With DFT-r2SCAN, we obtain for Sr2Zn3InSn4 (P-4m2) an absorptive part of the interband relative permittivity at 0.5 eV of 17, an absorptive part of the interband relative permittivity at 0.75 eV of 12, an absorptive part of the interband relative permittivity at 1 eV of 13, an absorptive part of the interband relative permittivity at 1.25 eV of 16, an absorptive part of the interband relative permittivity at 1.5 eV of 20 and an absorptive part of the interband relative permittivity at 2 eV of 27.

Calculations on Zn2P2S6 (P-1) with r2SCAN+rVV10 yield a formation energy from the elements of -0.53 eV/atom.